Simulation summary

compound	space group	system	functional	remark	surface energy γ [J m⁻²]
Ti₅Sb(010) surface	No. 65	thickness t = 6.5 Å	DFT (LDA)	doubtful: it includes the strain energy of another functional's geometry	2.45
Au₅In(110) surface	No. 10	thickness t = 11.4 Å	hybrid DFT (HSE06)	doubtful: it includes the strain energy of another functional's geometry	0.71
Nb₂W₃Mo₄(10-10) surface	No. 164	thickness t = 7.7 Å	DFT (PBEsol)	-	3.47
Ba₃MgGe₂(010) surface	No. 72	thickness t = 7.7 Å	BEEF-vdW	doubtful: it includes the strain energy of another functional's geometry	0.40
RhPt₂Ga₂(0001) surface	No. 164	thickness t = 10.4 Å	hybrid DFT (HSE06)	doubtful: it includes the strain energy of another functional's geometry	1.41
Y5InAl4	P4/mmm	(110) surface, 5.1 Å film	DFT (LDA)	doubtful: it includes the strain energy of another functional's geometry	1.29
Y3PSb2	I4/mmm	(100) surface, 6.3 Å film	r2SCAN+rVV10+SOC	doubtful: it includes the strain energy of another functional's geometry	1.40
Heusler TiPd₂Al(110) surface	-	thickness t = 19.7 Å	HISS	doubtful: it includes the strain energy of another functional's geometry	1.58